Within HSE06 ΔSCF on r2SCAN+rVV10 geometries, a surface Hf atom (bonded to 5 O, and to F of the adsorbate; 1.2 Å below the adsorbate-free surface's top heavy atom) beside reacted ClF3 (split into ClF (on O) and 2 × F (on Hf)) on bare m-HfO2(-111) surface (coverage 0.76 per nm²) (remark: its lab check passed, but had no case like this; other products may be lower; less sure for a transition metal in a compound) is found to have a ΔBE(Hf 4f7/2) vs. the substrate peak of 0.39 eV.